Simulation summary

- CoAlRuCu (I4/mmm): r2SCAN meta-GGA density 8.309 g/cm³, mean distance to the nearest neighbour 2.558 Å, lattice constant a 3.618 Å, lattice constant c 15.30 Å, mean distance from Ru to its 12 nearest neighbours 2.608 Å, mean distance from Al to its 12 nearest neighbours 2.608 Å
- HgZn2S3 (Imm2, No. 44): r2SCAN meta-GGA density 5.513 g/cm³, mean distance to the nearest neighbour 2.367 Å, lattice constant a 3.902 Å, lattice constant b 11.79 Å, lattice constant c 5.601 Å, mean distance from the S site to its 4 nearest neighbours 2.412 Å